Pd₂S₃ (Pmmn, no. 59) by r²SCAN+rVV10 => shortest S–S bond length 2.08 angstrom, shortest Pd–S distance 2.33 angstrom
Ba₂Ni₂ClF₇ (P2₁/m, no. 11) by r²SCAN+U => shortest Ni–F distance 1.97 angstrom, shortest Ni–Cl distance 2.49 angstrom, shortest Ba–F distance 2.63 angstrom
CaSbO₂Cl (Cmcm, no. 63) by DFT-r2SCAN => shortest Sb–O distance 2.08 angstrom, shortest Ca–O distance 2.38 angstrom, shortest Ca–Cl distance 3.09 angstrom
LaMgAgAu (F-43m) by DFT-r2SCAN => shortest La–Ag distance 3.11 angstrom, shortest La–Au distance 3.11 angstrom, shortest Mg–Ag distance 3.11 angstrom
Ca2Ag4ZnAl3 (P-4m2) by DFT-r2SCAN => shortest Ag–Al distance 2.53 angstrom, shortest Ag–Zn distance 2.62 angstrom, shortest Ca–Ag distance 3.33 angstrom
C₁₇H₁₃F₃O₂S (P1̄, no. 2) by r²SCAN+rVV10 => shortest H–O distance 1.01 angstrom, shortest C–H distance 1.08 angstrom, shortest C–O distance 1.24 angstrom, shortest C–C bond length 1.34 angstrom, shortest C–F distance 1.35 angstrom, shortest C–S distance 1.77 angstrom
YAm₄O₉ (Imm2, no. 44) by DFT-r2SCAN => shortest Y–O distance 2.22 angstrom, shortest Am–O distance 2.23 angstrom
MgCd₅As₂Cl₆ (P3̄m1, no. 164) by r²SCAN+rVV10 => shortest Cd–As distance 2.49 angstrom, shortest Mg–Cl distance 2.56 angstrom